First-principles data

A neutral Ti-on-Zr antisite in ZrTi2GeO8 (C222) (72-atom cell) was studied in r2SCAN+D3(BJ), where its computed largest spacing between adjacent energy levels near the Fermi level equals 2.822 eV and its computed highest occupied to lowest unoccupied eigenvalue gap equals 2.822 eV. Within r2SCAN, the point defect Cl(O) (site 4 of 8) in Cd2Mg3O8Zn3 (Cm) (1 in 16) is found to have a computed largest spacing between adjacent energy levels near the Fermi level of 0.892 eV and a computed highest occupied to lowest unoccupied eigenvalue gap of 0.000 eV. Within HSE06, SiSn (C2) is found to have a computed largest spacing between adjacent energy levels near the Fermi level of 0.689 eV and a computed highest occupied to lowest unoccupied eigenvalue gap of 0.689 eV. AgSe3SrY (Cmcm) was studied in HSEsol, where its computed largest spacing between adjacent energy levels near the Fermi level equals 2.250 eV and its computed highest occupied to lowest unoccupied eigenvalue gap equals 2.250 eV. Within HSE06, the neutral point defect V(S) (next to 3 Cd and 1 Zn) in CdS2Se4Zn5 (P3m1) (36-atom cell) is found to have a computed largest spacing between adjacent energy levels near the Fermi level of 2.310 eV and a computed highest occupied to lowest unoccupied eigenvalue gap of 2.310 eV. The point defect P(In) in monoclinic Ge2In2O7 (1 in 6) was studied in HSE06, where its computed largest spacing between adjacent energy levels near the Fermi level equals 2.794 eV and its computed highest occupied to lowest unoccupied eigenvalue gap equals 2.794 eV. Measurements on undoped Ge2In2O7 (C2/m) find a band gap of 4.43 eV. Within SCAN+rVV10, the neutral point defect S(Au) in AuCoS2 (P2/c) (32-atom cell) is found to have a computed largest spacing between adjacent energy levels near the Fermi level of 0.426 eV and a computed highest occupied to lowest unoccupied eigenvalue gap of 0.000 eV. The point defect N(O) in AlC2KO6 (R-3) (4.17% N) was studied in r2SCAN (remark: doubtful), where its computed largest spacing between adjacent energy levels near the Fermi level equals 2.584 eV. Within HSE06, the point defect Te(P) (site 2 of 2) in AsMg2P3Si2 (C2) (1 in 12) is found to have a computed largest spacing between adjacent energy levels near the Fermi level of 1.727 eV and a computed highest occupied to lowest unoccupied eigenvalue gap of 0.000 eV. Ag5O9Sc (P1) (far pair) was studied in HSE06, where its computed largest spacing between adjacent energy levels near the Fermi level equals 1.680 eV, its computed highest occupied to lowest unoccupied eigenvalue gap equals 1.680 eV and its pair interaction energy (negative = attractive) equals -0.164 eV. A neutral Mg vacancy (next to 2 S and 2 Se) in Mg3Pb3S4Se2 (C2) (36-atom cell) was studied in r2SCAN50 (remark: doubtful), where its computed largest spacing between adjacent energy levels near the Fermi level equals 1.942 eV. In7P5Sb2 (P1) was studied in HSE06, where its computed largest spacing between adjacent energy levels near the Fermi level equals 0.607 eV and its computed highest occupied to lowest unoccupied eigenvalue gap equals 0.607 eV.